Computed values

We ran HSE on monoclinic RbCdSbBr2Cl4 (C2, no. 5) (remark: doubtful: it includes the strain energy of another functional's geometry) and found that its enthalpy of mixing ΔH_mix from the P312 end members RbCdSbCl6 and RbCdSbBr6 is 0.025 meV/atom.
We ran LDA on triclinic RbCdSbBr3Cl3 (P1, no. 1) (remark: doubtful: it includes the strain energy of another functional's geometry) and found that its enthalpy of mixing ΔH_mix from the P312 end members RbCdSbCl6 and RbCdSbBr6 is -1.897 meV/atom.